crystal; case; method; remark; standard electrode potential relative to the standard hydrogen electrode (SHE) [V]
single-electron reduction of [Cu(C10H8N2)(H2O)4]²⁺ to [Cu(C10H8N2)(H2O)2]⁺ with dissociation of 2 H2O (aq); ligand, in any protonation state: 2,2′-bipyridine; ωB97M-V/SMD//B3LYP-D4 with 12 explicit outer waters; the method's mean absolute error on like measurements is 0.19 V; -0.06